First-principles data

crystal	symmetry	method	surface energy per unit area [J/m^2]
La₂Ru₂Tm₃(310) slab	C2/c	PBEsol	1.13
O₃SZn₄(110) slab	I4̄2m	r²SCAN	0.83